[r²SCAN+rVV10] tetragonal La2BiTe (I4_1/amd, no. 141): formation energy of the most stable exchange antisite pair = 0.05 eV
[DFT-r2SCAN] tetragonal Fe6AlSn (P4/mmm, no. 123): formation energy of the most stable exchange antisite pair = 0.01 eV
[DFT-r2SCAN] BaMg9Ag2 (I41/amd): formation energy of the most stable exchange antisite pair = 0.35 eV
[DFT-r2SCAN] Rh2Zn2B (Cmcm) (remark: another defect is cheaper): formation energy of the most stable exchange antisite pair = 1.35 eV
[DFT-r2SCAN] hexagonal TaCoOs (P6_3/mmc, no. 194): formation energy of the most stable exchange antisite pair = 1.28 eV
[DFT-r2SCAN] orthorhombic Mn2Ir (Cmcm, no. 63): formation energy of the most stable exchange antisite pair = 0.63 eV
[DFT-r2SCAN] tetragonal ZrMnPt6 (P4/mmm, no. 123): formation energy of the most stable exchange antisite pair = 0.30 eV
[DFT-r2SCAN] hexagonal MgNbN2 (P6_3/mmc, no. 194): formation energy of the most stable exchange antisite pair = 0.58 eV
[r²SCAN+rVV10] monoclinic InSbSe (Pm, no. 6), elements: metals: formation energy of the most stable exchange antisite pair = 1.96 eV
[DFT-r2SCAN] trigonal Ca3Pd2Zn2P4 (P-3m1, no. 164): formation energy of the most stable exchange antisite pair = 1.03 eV
[DFT-r2SCAN] rhombohedral HgCd2O3 (R-3m, no. 166): formation energy of the most stable exchange antisite pair = 1.63 eV
[DFT-r2SCAN] cubic Zr4Zn2N (Fd-3m, no. 227): formation energy of the most stable exchange antisite pair = 1.00 eV
[DFT-r2SCAN] orthorhombic HfMnGe (Pnma, no. 62), elements: metals: formation energy of the most stable exchange antisite pair = 2.42 eV
[DFT-r2SCAN] orthorhombic Mn3Fe3Ga2 (Pmmm, no. 47): formation energy of the most stable exchange antisite pair = 0.02 eV
[DFT-HSE06] Cu2SiS3 (Cmc21): formation energy of the most stable exchange antisite pair = 2.89 eV
[DFT-r2SCAN] cubic Mn3Co4Ga (Im-3m, no. 229), elements: metals: formation energy of the most stable exchange antisite pair = -0.42 eV